First-principles data

## KLiZnS2 [I-4m2]
PET-MAD-S 1.6 (machine-learned potential) results
shear modulus (Hill average): 17.95 GPa
Young's modulus (Hill average): 45.30 GPa
elastic constant C11: 85.96 GPa
elastic constant C12: 4.54 GPa
elastic constant C13: 12.72 GPa
elastic constant C33: 56.74 GPa

## Ag2Au7In2 [C2/m, no. 12]
MACE-MPA-0 (machine-learned potential) results
shear modulus (Hill average): 11.17 GPa
Young's modulus (Hill average): 32.15 GPa
Poisson's ratio (Hill average): 0.439
longitudinal speed of sound in a polycrystal: 2.735 km/s
transverse speed of sound in a polycrystal: 0.901 km/s
elastic Debye temperature: 112.4 K

## CuGaS2 [R-3m, no. 166]
MACE-MPA-0+D3(BJ) (machine-learned potential) results
shear modulus (Hill average): 20.96 GPa
Young's modulus (Hill average): 57.90 GPa
elastic constant C11: 107.0 GPa
elastic constant C12: 43.90 GPa
elastic constant C13: 51.46 GPa
elastic constant C33: 294.9 GPa

## CoFe5Pt4 [P4/mmm, no. 123]
EAM (force field) results
shear modulus (Hill average): 49.38 GPa
Young's modulus (Hill average): 136.5 GPa
elastic constant C11: 298.6 GPa
elastic constant C12: 143.4 GPa
elastic constant C13: 185.8 GPa
elastic constant C33: 184.9 GPa

## Cs2F4Mn [I4/mmm, no. 139]
GGA-PBEsol results
shear modulus (Hill average): 13.69 GPa
Young's modulus (Hill average): 36.58 GPa
elastic constant C11: 65.92 GPa
elastic constant C12: 25.43 GPa
elastic constant C13: 23.68 GPa
elastic constant C33: 57.54 GPa

## TaNbN2 [P-3m1]
MACE-MPA-0 (machine-learned potential) results
shear modulus (Hill average): 164.6 GPa
Young's modulus (Hill average): 434.9 GPa
elastic constant C11: 647.1 GPa
elastic constant C12: 308.6 GPa
elastic constant C13: 267.2 GPa
elastic constant C33: 670.3 GPa

## GeLiLuPt [F-43m, no. 216], on the lattice of LiLuNiGe
MACE-MPA-0 (machine-learned potential) results
shear modulus (Hill average): 75.83 GPa
Young's modulus (Hill average): 203.1 GPa
elastic constant C11: 277.5 GPa
elastic constant C12: 176.3 GPa
elastic constant C44: 99.45 GPa
Poisson's ratio (Hill average): 0.339

## Ga2SbB2As5 [Imm2]
MACE-MPA-0 (machine-learned potential) results
shear modulus (Hill average): 23.29 GPa
Young's modulus (Hill average): 61.12 GPa
Poisson's ratio (Hill average): 0.312
longitudinal speed of sound in a polycrystal: 3.993 km/s
transverse speed of sound in a polycrystal: 2.087 km/s
elastic Debye temperature: 254.3 K

## FeTi4 [I4/m, no. 87]
EAM (force field) results
shear modulus (Hill average): 27.19 GPa
Young's modulus (Hill average): 75.75 GPa
elastic constant C11: 172.7 GPa
elastic constant C12: 63.30 GPa
elastic constant C13: 115.0 GPa
elastic constant C33: 132.7 GPa

## GaMgPt4Y2 [P-3m1, no. 164]
PET-OMat-S (machine-learned potential) results
shear modulus (Hill average): 43.36 GPa
Young's modulus (Hill average): 115.5 GPa
elastic constant C11: 178.3 GPa
elastic constant C12: 98.51 GPa
elastic constant C13: 78.06 GPa
elastic constant C33: 171.0 GPa

## AuAgCo2In2 [P3m1]
PET-OMat-S (machine-learned potential) results
shear modulus (Hill average): 25.95 GPa
Young's modulus (Hill average): 71.72 GPa
elastic constant C11: 162.6 GPa
elastic constant C12: 82.50 GPa
elastic constant C13: 61.86 GPa
elastic constant C33: 173.4 GPa

## MgZn3Te4 [P-4m2]
PET-OMat-S (machine-learned potential) results
shear modulus (Hill average): 17.45 GPa
Young's modulus (Hill average): 45.69 GPa
elastic constant C11: 68.58 GPa
elastic constant C12: 17.98 GPa
elastic constant C13: 32.25 GPa
elastic constant C33: 56.40 GPa